RbHgNpTe₃ in Cmcm was studied in HSE, where its theoretical band-gap energy equals 1.21 eV. Within r²SCAN, Rh₄CuAl₅ in P4/mmm is found to have a bare intraband plasma frequency ħω_p of 4.57 eV, a lowest plasmon energy of 19.74 eV, a quasi-static Q_LSPR (−ε1/ε2) at 633 nm of 0.29, a total solar absorptance of an opaque surface of 42 %, a visible light transmittance of a 10 nm film of 30 % and an energy width ΔE of the hyperbolic window of 0.00 eV. Within r2SCAN+rVV10, Sc3Sb2Te in Immm is found to have a compression modulus of 71 GPa. Within r²SCAN, YSc₃Mg₁₂ in P4/mmm is found to have an electron occupation of the 4d subshell per yttrium atom of 3.0, an occupied Y 4d band center relative to the Fermi level of -1.02 eV, an electron occupation of the 3d subshell per scandium atom of 2.3 and an occupied Sc 3d band center relative to the Fermi level of -0.81 eV. Y₄TeSe₅ in C2/m was studied in r2SCAN+rVV10, where its enthalpy of formation equals -2.01 eV per atom. Within r2SCAN+U, NiFe(BO3)2 in R-3 is found to have a ρλ along the worst axis of 42.9 ×10⁻¹⁶ Ω m² and a current spin polarization of 100 %. SrRhCuAs₂ in I4̄m2 was studied in r²SCAN, where its electron occupation of the 4p subshell per arsenic atom equals 4.0 and its occupied As 4p band center relative to the Fermi level equals -3.77 eV. Within r²SCAN, Hf₄TaC₅ in R3̄m is found to have a reflectivity for light of wavelength 450 nm of 37 %, a reflectivity for light of wavelength 550 nm of 41 %, a reflectivity for light of wavelength 633 nm of 42 % and a reflectivity for light of wavelength 650 nm of 42 %.